compound	symmetry	theory	result
YbAu2	I4/mmm, No. 139	r2SCAN	PDOS(EF) of ytterbium 5d orbitals per eV per atom of Yb 0.52; PDOS(EF) of ytterbium 4f orbitals per eV per atom of Yb 3.48; PDOS(EF) of gold 5d orbitals per eV per atom of Au 0.040
PbHgO	P4/nmm	r²SCAN+rVV10	PDOS(EF) of lead 6s orbitals per eV per atom of Pb 0.030; PDOS(EF) of lead 6p orbitals per eV per atom of Pb 0.013; PDOS(EF) of mercury 5d orbitals per eV per atom of Hg 0.00; PDOS(EF) of oxygen 2p orbitals per eV per atom of O 0.045
Fe5Ir4	I4/mmm	r2SCAN	PDOS(EF) of iron 3d orbitals per eV per atom of Fe 0.60; PDOS(EF) of iridium 5d orbitals per eV per atom of Ir 0.77
Y6InGe2Te3	C2/m, No. 12	r²SCAN+rVV10	PDOS(EF) of tellurium 5p orbitals per eV per atom of Te 0.082
CsCr(PO4)2	C2/m, No. 12	r²SCAN+U	PDOS(EF) of chromium 3d orbitals per eV per atom of Cr 0.38; PDOS(EF) of phosphorus 3p orbitals per eV per atom of P 0.006; PDOS(EF) of oxygen 2p orbitals per eV per atom of O 0.24
CaLa2ZnN	P4/mmm, No. 123	r²SCAN+rVV10	PDOS(EF) of calcium 3d orbitals per eV per atom of Ca 0.43; PDOS(EF) of lanthanum 5d orbitals per eV per atom of La 1.21; PDOS(EF) of lanthanum 4f orbitals per eV per atom of La 0.082; PDOS(EF) of zinc 3d orbitals per eV per atom of Zn 0.012; PDOS(EF) of nitrogen 2p orbitals per eV per atom of N 0.044
TiV12Al3	Pmmm, No. 47	r2SCAN	PDOS(EF) of titanium 3d orbitals per eV per atom of Ti 0.66; PDOS(EF) of vanadium 3d orbitals per eV per atom of V 1.06; PDOS(EF) of aluminum 3p orbitals per eV per atom of Al 0.17
Mn5Se8	P-3m1, No. 164	r2SCAN	PDOS(EF) of manganese 3d orbitals per eV per atom of Mn 0.23; PDOS(EF) of selenium 4p orbitals per eV per atom of Se 0.37
ZrPt6Zn5	Cmmm, No. 65	r2SCAN	PDOS(EF) of zirconium 4d orbitals per eV per atom of Zr 0.45; PDOS(EF) of platinum 5d orbitals per eV per atom of Pt 0.12; PDOS(EF) of zinc 3d orbitals per eV per atom of Zn 0.006
LaHfNbN3	P2_1/m, No. 11	r2SCAN	PDOS(EF) of lanthanum 5d orbitals per eV per atom of La 0.19; PDOS(EF) of lanthanum 4f orbitals per eV per atom of La 0.083; PDOS(EF) of hafnium 5d orbitals per eV per atom of Hf 0.29; PDOS(EF) of niobium 4d orbitals per eV per atom of Nb 0.89; PDOS(EF) of nitrogen 2p orbitals per eV per atom of N 0.11
ScPdGa4	Cmcm, No. 63	r2SCAN	PDOS(EF) of scandium 3d orbitals per eV per atom of Sc 0.53; PDOS(EF) of palladium 4d orbitals per eV per atom of Pd 0.12; PDOS(EF) of gallium 4s orbitals per eV per atom of Ga 0.039; PDOS(EF) of gallium 4p orbitals per eV per atom of Ga 0.16
LaFe5P3	Cmcm	r2SCAN	PDOS(EF) of lanthanum 5d orbitals per eV per atom of La 0.31; PDOS(EF) of lanthanum 4f orbitals per eV per atom of La 0.11; PDOS(EF) of iron 3d orbitals per eV per atom of Fe 0.62; PDOS(EF) of phosphorus 3p orbitals per eV per atom of P 0.26